Calculated properties

WOs<sub>2</sub>Ni (P4/mmm), fixed WFe<sub>2</sub>Ni cell
functional: PBEsol+SOC
net spin moment: 0.00 Bohr magnetons per atom

Fe<sub>6</sub>GaGe (P-6m2), (0001) plane strained biaxially by -2%
functional: PBEsol
V/N: 11.2 Å³ per atom

NiAu6 (R-3m)
functional: PBEsol
calculated band gap: 0.00 eV

AlB<sub>2</sub>N<sub>2</sub>As (Fmm2)
functional: HSE06
remark: doubtful
orientationally averaged effective hole mass (harmonic average): 0.626 m₀